Computed values

Compound	Case	Theory	Remark	Result
silicon (111) with a full monolayer of CH$_{3}$, one on each top-layer atom	etch step (*Si)3Si(CH3) + HF(g) + HF(g) → (*Si)2SiF(CH3) + *SiH + HF(g) (HF breaking the Si-Si back bond, with a second HF as the proton's relay), lateral cell size: 1.15 nm²	r2SCAN+rVV10	its k-points omit Γ, so the gap may be too wide	slab valence band maximum (VBM) including surface states, relative to vacuum, before reaction -4.10 eV; vacuum-referenced lowest unoccupied eigenvalue of the slab prior to the step -2.71 eV; slab HOMO energy vs. vacuum after reaction, with any gas-phase product removed -4.23 eV; bottom of the slab's unoccupied states relative to vacuum at the end of the step, with any evolved gas removed -2.78 eV
amorphous SiO$_{2}$ with 4.1 × 10¹⁴ OH groups/cm²	reaction O-H* + SiH2I2 → O-SiHI2* + H2 (first ligand exchange), computational cell spanning 1.45 nm^2	r2SCAN+rVV10	one patch of a glass that a learned potential made	slab HOMO energy vs. vacuum after reaction (any gas-phase product removed) -7.10 eV; position of the reacted slab's lowest empty electronic state relative to E$_{vac}$ after release of any product gas -2.19 eV; change in outward dipole moment per cell from the pre-reaction to the post-reaction surface (any gaseous product removed) 0.03 e Å
β-Si$_{3}$N$_{4}$(0001) surface terminated with 6.0 OH nm⁻² and 6.0 NH nm⁻²	1.50 nm² periodic slab model	r2SCAN+rVV10	one edge is a state of the slab's back; the slab has a lower form	E$_{HOMO}$ − E$_{vac}$ of the slab -6.61 eV; LUMO energy of the slab relative to the vacuum level -1.92 eV